Calculated properties

DFT-HSE06 gives a vanadium atom occupying a molybdenum lattice site in Al5Mo (P6322, no. 182) (1 out of 6) a mean density of states in a window of roughly ±0.4 eV centred on EF of 0.152 states/eV per atom. optB88-vdW predicts that ZrPd3Ge3Si (Pm) has a mean density of states in a window of roughly ±0.4 eV centred on EF of 0.490 states/eV per atom. r²SCAN+SOC gives the neutral nitrogen interstitial (N_i) in Ti6CSb2 (P-62m, no. 189) (27-atom simulation cell) a mean density of states in a window of roughly ±0.4 eV centred on EF of 0.721 states/eV per atom. HISS predicts that Rh6WMg (P4/mmm, no. 123) has a mean density of states in a window of roughly ±0.4 eV centred on EF of 0.456 states/eV per atom. DFT-r2SCAN gives a manganese atom occupying a titanium lattice site (Mn_Ti) in CoTiSi (P-62m, no. 189) (16.7% Mn substitution) a mean density of states in a window of roughly ±0.4 eV centred on EF of 0.597 states/eV per atom, an electron spin polarization in an energy window around EF of 6.27 %, a net spin magnetic moment per cell of 4.59 μB and a largest local spin magnetic moment μ_spin of 3.172 μB. DFT-HSE06 gives an indium atom occupying a gold lattice site (In_Au) (next to 10 Au and 2 Ni) in Au7Ni (Fm-3m, no. 225) (1 out of 28) a mean density of states in a window of roughly ±0.4 eV centred on EF of 0.269 states/eV per atom. DFT-r2SCAN predicts that a phosphorus atom occupying a carbon lattice site (P_C) in GaTa2C MAX phase (1 out of 8) has a mean density of states in a window of roughly ±0.4 eV centred on EF of 0.388 states/eV per atom. DFT-PBEsol gives Zr3Pt2AuAl3 (P31m) a mean density of states in a window of roughly ±0.4 eV centred on EF of 0.530 states/eV per atom.